| Formula | Symmetry | Functional | Result | observed |
|---|---|---|---|---|
| TiV2C3 | P21/m | r²SCAN | net magnetic moment 0.00 μB per atom | - |
| Pb (metallic lead) | P6₃/mmc | r²SCAN | bulk modulus 44 GPa | Pb (Fm-3m): bulk modulus 43 GPa (298 K, isothermal) |